Calculated properties

monoclinic zirconium oxide [P21/c, #14], N_{O}-N_{O} pair, charge +3, at a 3-fold site of O, C1 symmetry, atom: the other of the defect's two N, with 1 N and 3 Zr as neighbours; DFT-r2SCAN; on-site force constant along the stiffest axis (all other atoms fixed): 93.6 eV/Å²; on-site IFC (intermediate axis, other atoms fixed): 9.38 eV/Å²; on-site IFC (softest axis, other atoms fixed): 4.83 eV/Å²
sublimation 1/2 Mn2(C8H19N2)2(NEt2)2(s) → MnC12H29N3(g) (C8H19N2 has SMILES CC[N-]C(C)(C)CN(C)C), 2 formula units per primitive cell of the P-1 molecular crystal; r²SCAN-D4//rev-vdW-DF2 (remark: the same calculation in rev-vdW-DF2 missed its lab check on differences between like compounds; the crystal's bond lengths may be wrong, to judge by measurements); electronic sublimation energy (no vibrational corrections): 149.5 kJ mol⁻¹; ΔH_sub(298 K) estimated as ΔE_static − 2RT: 144.5 kJ mol⁻¹
H interstitial at the (111) twin boundary in MnP-type NiSi, optimal segregation site, A = 1.14 nm² per solute atom; DFT-r2SCAN; r_min(H–Ni) measured from the solute: 1.65 angstrom; Q_Bader(H solute): -0.19 e; Voronoi atomic volume of segregated H: 9.3 Å³
carbon [Fd-3m, #227], Na_{i} defect; DFT-r2SCAN (remark: this charge state isn't settled); shortest Na–C bond length, q = -1: 1.73 angstrom